Calculated properties

## Cu2MoSe4 in I-42m
r2SCAN+rVV10 results
crystal density: 5.51 g cm⁻³
atomization energy per atom: 3.98 eV atom⁻¹

## Rb5Lu(O2)4 in I-4
r2SCAN results
computed smallest valence-to-conduction band separation at the same k-point: 3.03 eV

## Cs2CuAgH4 in C2
r2SCAN results
crystal density: 4.35 g cm⁻³
energy above the convex hull of competing phases: -4 meV per atom
atomization energy per atom: 2.35 eV atom⁻¹

## Mn3Si2O5(OH)4 in P31m
r2SCAN+U+rVV10 results
maximum on-site magnetic moment: 4.19 μ_B

## Ni5F12 in P312
r2SCAN+U results
volume per atom: 10.8 Å3/atom

## CuTaSe2 in P63mc
r2SCAN results
volume per atom: 18.6 Å3/atom

## TiHCl in R-3m
r2SCAN+rVV10 results
remark: the magnetic order is undecided
maximum on-site magnetic moment: 0.08 μ_B
saturation magnetic polarisation J_s: 0.04 T
unsigned degree of spin polarisation at E_F: 24 %
ferromagnetic stabilization energy relative to the lowest competing magnetic order: 0.0 meV per magnetic atom

## ScPtCd2 in Cmcm
r2SCAN results
crystal density: 9.66 g cm⁻³
energy above the convex hull of competing phases: 52 meV per atom
atomization energy per atom: 3.57 eV atom⁻¹
density of states at the Fermi level: 0.42 per eV per atom

## KTl2PdCl5 in P4/mmm, double counting: following, kelvin: 600
PBEsol+DMFT at 600 K results
minimum of the magnetic-ion character at the VBM and at the CBM (DMFT, 0 if gapless or if the gap is set by a wide band): 0.0 %

## Hf2WN2 in I4/mmm
r2SCAN results
volume per atom: 12.7 Å3/atom

## V3B2C2 in R-3m
PBE results
E_f: -0.56 eV atom⁻¹

## CuCdMnSe6 in Pc
r2SCAN results
volume per atom: 25.3 Å3/atom

## LiRuF6 in R-3
PBE results
crystal density: 3.22 g cm⁻³
energy above the convex hull of competing phases: -92 meV per atom
atomization energy per atom: 4.03 eV atom⁻¹

## HfZrFe4 in F-43m
r2SCAN results
maximum on-site magnetic moment: 2.49 μ_B
saturation magnetic polarisation J_s: 0.96 T
unsigned degree of spin polarisation at E_F: 6 %
ferromagnetic stabilization energy relative to the lowest competing magnetic order: 162 meV per magnetic atom

## NaWOF2 in Pna21
r2SCAN+rVV10 results
maximum on-site magnetic moment: 1.03 μ_B
saturation magnetic polarisation J_s: 0.00 T
ferromagnetic stabilization energy relative to the lowest competing magnetic order: -366 meV per magnetic atom

## KFeAs in P4/nmm
r2SCAN results
magnetic moment: 0.00 μ_B/atom

## GdCu3S3 in R-3
PBE results
E_f: -0.87 eV atom⁻¹

## Sc4Ir2Ga3 in P-3m1
PBE results
computed bandgap: 0.00 eV

## SrLa2Fe2O7 in I4mm
r2SCAN+U results
E_f: -2.86 eV atom⁻¹

## Cs2Ta3I6Cl3 in C2/m
rev-vdW-DF2 results
crystal density: 5.93 g cm⁻³
energy above the convex hull of competing phases: 55 meV per atom

## CsNa2Bi in Fm-3m
r2SCAN+rVV10 results
magnetic moment: 0.00 μ_B/atom

## TiICl2 in C2/m
r2SCAN+U results
volume per atom: 30.4 Å3/atom

## rock-salt ZrC in Fm-3m
PBEsol results
E_f: -0.92 eV atom⁻¹
measured: formation enthalpy -45 kcal/mol, or -0.976 eV/atom (298 K)

## Li2HfCl4F2 in I4/mmm
r2SCAN+rVV10 results
E_f: -2.59 eV atom⁻¹